Simulation summary

Task: estimate the LDA on r2SCAN+rVV10 geometries result for a slab model of the monoclinic HfO2 (010) surface (P21/c, free-standing, 6 cation layers) (2 substitutional (NH)_O per 26 Å² of each surface) (remark: not checked against measurements).
Answer: surface energy (mean of both faces, relative to the crystal and free NH3 and H2O at 0 K) 2.85 J/m², energy relative to the bulk monoclinic (P21/c) phase and free NH3 and H2O at 0 K 780.2 meV per cation and energy change from the bare film (per O replaced by NH, taking up NH3 and giving off H2O, negative if favorable) 0.916 eV

Task: estimate the PBEsol on r2SCAN+rVV10 geometries result for a slab model of the monoclinic Hf0.5Zr0.5O2 (011) surface (P21/c, free-standing, 4 cation layers) (plane-by-plane Hf/Zr ordering, uncovered surfaces) (remark: not checked against measurements).
Answer: surface energy (mean of both faces) 1.49 J/m², energy relative to the bulk monoclinic (P21/c) phase 875.1 meV per cation and magnitude of the difference between its faces' vacuum levels 0.00 eV

Q: What does HSE06 on r2SCAN+rVV10 geometries give for an unsupported (110) nanosheet comprising 8 cationic layers of orthorhombic Pca21-ZrO2 (polar axis along c, under +3% biaxial strain, clean surfaces) (remark: not checked against measurements)?
A: The surface energy (mean of both faces, relative to the equally strained crystal) is 1.39 J/m², the energy relative to the bulk monoclinic (P21/c) phase without strain is 566.5 meV per cation, the energy of the equally strained crystal that it was cut from relative to the bulk monoclinic (P21/c) phase without strain is 138.0 meV per cation and the magnitude of the difference between its faces' vacuum levels is 0.01 eV.